DFT results

rev-vdW-DF2 with HSE06 band edges predicts that interstitial Cl in rhombohedral BaTiO3 [R3m] (with the pure elements as reservoirs) (remark: a lower state may be missing; the guest may have taken a host atom's site; not checked against measurements) has a formation energy with Fermi level in mid gap of 3.44 eV and a most stable charge with Fermi level in mid gap of 1 e.

rev-vdW-DF2 with HSE06 band edges predicts that Mo substituting for In (Mo_{In}) in InN (with the pure elements as reservoirs) (remark: an unsure finite-size correction; not checked against measurements) has a formation energy with Fermi level in mid gap of -3.03 eV and a most stable charge with Fermi level in mid gap of 3 e.

rev-vdW-DF2 with HSE06 band edges gives Bi substituting for Ga (Bi_{Ga}) in ZnInGaO4 [R3m] (with the pure elements as reservoirs) (remark: not checked against measurements) a formation energy with Fermi level in mid gap of 3.51 eV and a most stable charge with Fermi level in mid gap of 0.00 e.

HSE06 predicts that Be substituting for In (Be_{In}) in bixbyite In2O3 (on the 24d site with 6 O neighbours at a mean 2.19 Å, with the pure elements as reservoirs) (remark: not checked against measurements) has a formation energy with Fermi level in mid gap of 1.12 eV, a most stable charge with Fermi level in mid gap of 1 e, a formation energy with Fermi level at valence band top (charge +3) of -1.82 eV, a formation energy with Fermi level at valence band top (charge +2) of -1.14 eV, a formation energy with Fermi level at valence band top (charge +1) of -0.18 eV and a formation energy with Fermi level at valence band top (charge -1) of 2.83 eV.

rev-vdW-DF2 with HSE06 band edges gives Li substituting for Hf (Li_{Hf}) in HfO2 [Pca2_1] (with the pure elements as reservoirs) (remark: not checked against measurements) a formation energy with Fermi level in mid gap of 5.77 eV and a most stable charge with Fermi level in mid gap of -3 e.

HSE06 predicts that Ta substituting for Al (Ta_{Al}) in CuAu-I GaAlAs2 (an ordered alloy, with the pure elements as reservoirs) (remark: a hybrid suits this metal reservoir poorly; not checked against measurements) has a formation energy with Fermi level in mid gap of 2.73 eV, a most stable charge with Fermi level in mid gap of 0.00 e, a formation energy with Fermi level at valence band top (charge +2) of 1.62 eV, a formation energy with Fermi level at valence band top (charge +1) of 1.90 eV and a formation energy with Fermi level at valence band top (charge 0) of 2.73 eV.

r²SCAN with HSE06 band edges predicts that a substitutional F dopant (F_{Ge}) in Ge (with the pure elements as reservoirs) (remark: an unsure finite-size correction; not checked against measurements) has a formation energy with Fermi level in mid gap of -0.27 eV and a most stable charge with Fermi level in mid gap of 0.00 e.

rev-vdW-DF2 with HSE06 band edges predicts that Mg substituting for Zr (Mg_{Zr}) in polar orthorhombic ZrO2 (with the pure elements as reservoirs) (remark: not checked against measurements) has a formation energy with Fermi level in mid gap of 3.75 eV and a most stable charge with Fermi level in mid gap of -2 e.

HSE06 predicts that W substituting for Ga (W_{Ga}) in GaAl7N8 [Cm] (an ordered alloy, with the pure elements as reservoirs) (remark: a hybrid suits this metal reservoir poorly; not checked against measurements) has a formation energy with Fermi level in mid gap of 3.33 eV, a most stable charge with Fermi level in mid gap of 1 e, a formation energy with Fermi level at valence band top (charge +3) of -3.08 eV, a formation energy with Fermi level at valence band top (charge +2) of -1.48 eV, a formation energy with Fermi level at valence band top (charge +1) of 0.72 eV and a formation energy with Fermi level at valence band top (charge 0) of 4.71 eV.

rev-vdW-DF2 with HSE06 band edges gives Sn substituting for Se (Sn_{Se}) in cristobalite-like GeSe2 [I-42d] (with the pure elements as reservoirs) (remark: not converged with the cell's size; not checked against measurements) a formation energy with Fermi level in mid gap of 0.57 eV and a most stable charge with Fermi level in mid gap of 0.00 e.

r²SCAN with HSE06 band edges predicts that a W interstitial defect (W_{i}) in Pb2ZrTiO6 [R3m] (with the pure elements as reservoirs) (remark: a lower state may be missing; an unsure finite-size correction; not checked against measurements) has a formation energy with Fermi level in mid gap of 1.63 eV and a most stable charge with Fermi level in mid gap of 6 e.

r²SCAN with HSE06 band edges gives Mg on Dy's site in Dy2O3 [Ia-3] (on the 8a site with 6 O neighbours at a mean 2.28 Å, with the pure elements as reservoirs) (remark: the guest's 4f shell is frozen; not checked against measurements) a formation energy with Fermi level in mid gap of 3.71 eV and a most stable charge with Fermi level in mid gap of -1 e.

r²SCAN with HSE06 band edges gives Na on La's site in hexagonal La2O3 [P-3m1] (with the pure elements as reservoirs) (remark: not checked against measurements) a formation energy with Fermi level in mid gap of 5.24 eV and a most stable charge with Fermi level in mid gap of -2 e.

rev-vdW-DF2 with HSE06 band edges predicts that Ge on Y's site in orthorhombic YF3 [Pnma] (with the pure elements as reservoirs) (remark: not checked against measurements) has a formation energy with Fermi level in mid gap of 8.34 eV and a most stable charge with Fermi level in mid gap of -1 e.

HSE06 gives Na on Li's site in ferroelectric LiNbO3 [R3c] (with the pure elements as reservoirs) (remark: not checked against measurements) a formation energy with Fermi level in mid gap of 0.78 eV, a most stable charge with Fermi level in mid gap of 0.00 e and a formation energy with Fermi level at valence band top (charge 0) of 0.78 eV.

rev-vdW-DF2 with HSE06 band edges gives La on Li's site in ferroelectric LiTaO3 [R3c] (with the pure elements as reservoirs) (remark: not checked against measurements) a formation energy with Fermi level in mid gap of -3.11 eV and a most stable charge with Fermi level in mid gap of 2 e.

rev-vdW-DF2 with HSE06 band edges gives N on P's site in zinc-blende GaP [F-43m] (with the pure elements as reservoirs) (remark: not checked against measurements) a formation energy with Fermi level in mid gap of 0.81 eV and a most stable charge with Fermi level in mid gap of 0.00 e.

HSE06 gives Li on Cd's site in zinc-blende CdS [F-43m] (with the pure elements as reservoirs) (remark: not checked against measurements) a formation energy with Fermi level in mid gap of -0.07 eV, a most stable charge with Fermi level in mid gap of -1 e, a formation energy with Fermi level at valence band top (charge +1) of 0.14 eV and a formation energy with Fermi level at valence band top (charge -1) of 0.98 eV.

r²SCAN with HSE06 band edges gives Ba on Al's site in alpha-Al2O3 [R-3c] (with the pure elements as reservoirs) (remark: not converged with the cell's size; not checked against measurements) a formation energy with Fermi level in mid gap of 7.56 eV and a most stable charge with Fermi level in mid gap of -1 e.

rev-vdW-DF2 with HSE06 band edges predicts that a Mg interstitial defect (Mg_{i}) in CdI2-type HfS2 (with the pure elements as reservoirs) (remark: a lower state may be missing; not checked against measurements) has a formation energy with Fermi level in mid gap of -2.56 eV and a most stable charge with Fermi level in mid gap of 2 e.

rev-vdW-DF2 with HSE06 band edges gives Zr substituting for Ga (Zr_{Ga}) in GaAs (with the pure elements as reservoirs) (remark: not checked against measurements) a formation energy with Fermi level in mid gap of 0.77 eV and a most stable charge with Fermi level in mid gap of 1 e.

HSE06 predicts that a Mo interstitial defect (Mo_{i}) in α-quartz GeO2 (with the pure elements as reservoirs) (remark: a lower state may be missing; a hybrid suits this metal reservoir poorly; not checked against measurements) has a formation energy with Fermi level in mid gap of 2.50 eV, a most stable charge with Fermi level in mid gap of 3 e, a formation energy with Fermi level at valence band top (charge +5) of -9.47 eV, a formation energy with Fermi level at valence band top (charge +4) of -8.20 eV, a formation energy with Fermi level at valence band top (charge +3) of -6.28 eV and a formation energy with Fermi level at valence band top (charge +1) of 0.05 eV.

r²SCAN with HSE06 band edges gives interstitial H in Si2CN4 [Aea2] (with the pure elements as reservoirs) (remark: a lower state may be missing; not checked against measurements) a formation energy with Fermi level in mid gap of 1.01 eV and a most stable charge with Fermi level in mid gap of -1 e.

rev-vdW-DF2 with HSE06 band edges gives a P interstitial defect (P_{i}) in 2H-MoS2 [P6_3/mmc] (with the pure elements as reservoirs) (remark: a lower state may be missing; not checked against measurements) a formation energy with Fermi level in mid gap of 2.73 eV and a most stable charge with Fermi level in mid gap of -1 e.